DFT (PBEsol) run on Ni at the Σ9 (221)[1-10] symmetric tilt grain boundary in fcc Rh, 1.15 solute atoms per nm² (remark: the same calculation in r2SCAN missed its lab check) finished: segregation energy at the most favorable segregation site, referenced to the lowest-energy bulk Rh site (negative means segregation is favorable) = -0.12 eV